{"compound": "MgY4AuZn2", "space_group": "R-3m, no. 166", "system": "neutral magnesium vacancy, 32-atom cell, μi = μi(pure element)", "method": "HSE", "remark": "doubtful: it includes the strain energy of another functional's geometry", "formation energy [eV]": 1.28}
{"compound": "Mg6ZnAl", "space_group": "P-6m2, no. 187", "system": "neutral aluminum antisite on the zinc site, 48-atom cell, μi = μi(pure element)", "method": "HSE", "remark": "doubtful: it includes the strain energy of another functional's geometry", "formation energy [eV]": 0.19}